First-principles data

[r2SCAN] K3Ni4Ta3O17 [#156]: B0 = 183 GPa